Compound; Space group; Theory; Remark; Energy of formation [eV/atom]
InAl2PN2; P3m1; HSE; doubtful: it includes the strain energy of another functional's geometry; -0.6
MoPdNi2Ge2; P4mm; DFT-LDA; doubtful: it includes the strain energy of another functional's geometry; -0.3
ZnHfN2; R-3m; MS0; -; -0.9
Cs2AgRhCl6; Fm-3m; GGA-PBEsol; -; -1.2
Ag2ScBSe4; I-4; HSE; -; -0.6
LiZrRuSb; F-43m; DFT-LDA; -; -0.7
La2Ir2Ag; Immm; r²SCAN; -; -0.6
HfPtZn; Cmcm; r²SCAN; -; -0.9
Y3AlN4; R3m; GGA-PBEsol; -; -1.3
Cu2CdSnSSe3; Cm; vdW-DF; doubtful: it includes the strain energy of another functional's geometry; -0.4
LaGa2AlSb4; C2/m; GGA-PBEsol; -; -0.2
TlRbBi2S4; C2; PET-OMAD-S (machine-learned potential); -; -0.5